{"formula": "Y5Rh2Pt", "sg": "Fmmm", "xc": "r²SCAN+rVV10", "D(E) averaged from about 0.4 eV below to about 0.4 eV above EF [states/eV per atom]": 0.768}
{"formula": "magnesium methanide", "sg": "Fm-3m, No. 225", "case": "rhodium dopant on a magnesium site, 3.85% Rh substitution", "xc": "EV93", "remark": "doubtful: the cell's symmetry or starting geometry may have kept it from a lower structure", "total spin magnetic moment of the cell [μB]": 2.997, "maximum spin magnetic moment on a single atom [μB]": 1.136}
{"formula": "vanadium(III) oxyfluoride (001)", "sg": "Pnma, No. 62", "case": "10.3-Å-thick slab", "xc": "HSE06", "maximum spin magnetic moment on a single atom [μB]": 1.719}
{"formula": "Ba2Zn4Ga3Si", "sg": "P-4m2, No. 115", "case": "neutral gallium monovacancy (4-fold site), 30-atom supercell, elemental reference states", "xc": "MACE-MPA-0 (machine-learned potential)", "energy of formation [eV]": 0.57}
{"formula": "Zr2FeIn", "sg": "P4/mmm", "xc": "PBEsol+SOC", "net magnetization [μB/atom]": 0.16}
{"formula": "SrMo2Si2C", "sg": "P4/mmm, No. 123", "case": "neutral hydrogen interstitial, supercell of 24 atoms", "xc": "r2SCAN", "greatest distance moved by any host atom [Å]": 0.080}
{"formula": "Cd3ZnS2Te2", "sg": "Pm, No. 6", "case": "arsenic dopant on a sulfur site (next to 4 Cd), 1 of 8 replaced", "xc": "LDA", "remark": "doubtful: it includes the strain energy of another functional's geometry", "substitution energy [eV]": 2.16}
{"formula": "Ca8Pd5AuZn2", "sg": "Fmm2, No. 42", "xc": "r2SCAN", "calculated E_gap [eV]": 0.00}
{"formula": "Ti4Co3IrAs4", "sg": "P-43m, No. 215", "xc": "HSE06", "E_form [eV per atom]": -0.88}
{"formula": "Sc2Nb3Ge3", "sg": "Amm2, No. 38", "case": "arsenic dopant on a germanium site (site 2 of 4), 1 of 12 replaced", "xc": "r²SCAN+rVV10", "D(E) averaged from about 0.4 eV below to about 0.4 eV above EF [states/eV per atom]": 0.496}
{"formula": "Ti2IrRh (001)", "sg": "Cmcm, No. 63", "case": "6.4-Å-thick slab", "xc": "BEEF-vdW", "D(E) averaged from about 0.2 eV below to about 0.2 eV above EF [states/eV per atom]": 1.030}
{"formula": "NaMoF6", "sg": "Fm-3m", "case": "(001) surface, 8.3 Å film", "xc": "optB88-vdW", "net magnetization [μB/atom]": 0.12}
{"formula": "Ca2PdPtIn", "sg": "C2", "xc": "r2SCAN", "B0 [GPa]": 70}
{"formula": "Cu2SiSe3", "sg": "Cmc2_1, No. 36", "xc": "PBEsol", "hole effective mass (harmonic mean over directions) [m₀]": 0.597, "Hill shear modulus [GPa]": 30.86, "Young's modulus E in the Hill approximation [GPa]": 81.47, "Poisson's ratio (Voigt–Reuss–Hill average)": 0.320, "vL (polycrystal) [km s⁻¹]": 4.663}
{"formula": "Sr4Ca3", "sg": "I4/mmm, No. 139", "xc": "optB88-vdW", "D(E) averaged from about 0.2 eV below to about 0.2 eV above EF [states/eV per atom]": 1.436}
{"formula": "ZrP2O6F2", "sg": "P-3m1, No. 164", "case": "two-dimensional (2D) nanosheet, 3 monolayers", "xc": "r²SCAN-L", "CBM depth below vacuum [eV]": 3.48}
{"formula": "YGeS (100)", "sg": "I4/mmm, No. 139", "case": "3.7-Å-thick slab", "xc": "vdW-DF3-opt2", "calculated E_gap [eV]": 0.00}
{"formula": "layered lithium niobite", "case": "tungsten dopant on a lithium site, 1 of 8 replaced", "xc": "r2SCAN", "remark": "doubtful", "cell length c [Å]": 10.40}
{"formula": "ZrNbAlC (11-20)", "sg": "P-3m1, No. 164", "case": "8.0-Å-thick slab", "xc": "MVS", "D(E) averaged from about 0.2 eV below to about 0.2 eV above EF [states/eV per atom]": 0.564}
{"formula": "Fe2Co3Ni2", "sg": "R3m, No. 160", "xc": "PET-OMat-S (machine-learned potential)", "cell volume per atom [Å³/atom]": 11.1}
{"formula": "Sc4IrAl3", "sg": "Pmmm, No. 47", "case": "neutral scandium-on-iridium antisite, supercell of 32 atoms", "xc": "r2SCAN", "average outward relaxation of the first-neighbor shell around the defect [Å]": 0.036, "greatest distance moved by any host atom [Å]": 0.141}
{"formula": "Zr2Ni2Au", "sg": "P4/mbm, No. 127", "case": "titanium dopant on a zirconium site, 1 of 12 replaced", "xc": "r²SCAN+SOC", "remark": "doubtful: it includes the strain energy of another functional's geometry", "substitution energy [eV]": 0.40}
{"formula": "Fe7Ni3 (100)", "sg": "C2/m, No. 12", "case": "6.3-Å-thick slab", "xc": "r2SCAN", "remark": "doubtful: it includes the strain energy of another functional's geometry", "surface formation energy [J m⁻²]": 2.39}
{"formula": "calcium iridate", "sg": "Cmcm, No. 63", "case": "indium dopant on an iridium site, 1 of 6 replaced", "xc": "HSE06", "D(E) averaged from about 0.4 eV below to about 0.4 eV above EF [states/eV per atom]": 0.230}